DFT results

- amorphous InGaZnO₄ generated with a cooling rate of 270 K/ps, Zn atom (bonded to 4 O; 3.70 Å from the defect) at an O vacancy (charge 0; the missing O was bonded to 1 In, 1 Ga and 2 Zn; nearest metals Zn at 1.8 Å, Ga at 1.9 Å, In at 2.0 Å, Zn at 2.5 Å and Zn at 3.7 Å): HSE06 on r2SCAN geometries (remark: such values missed their lab check; a learned potential made the glass) quadrupole coupling C_Q of ⁶⁷Zn 17.2 MHz